[r2SCAN+rVV10] SnSTe in P2/m: smallest separation between any tin atom and another atom = 2.614 Å
[r2SCAN+D3(BJ)] SnSe2 in P21/c: smallest separation between any tin atom and another atom = 2.536 Å
[r²SCAN] Co2 Sn3 in C2/m, monoclinic: smallest separation between any tin atom and another atom = 2.393 Å